Simulation summary

| Compound | Space group | Theory | Static εr |
|---|---|---|---|
| Li2CdSiO4 | I-42m | r²SCAN | 7 |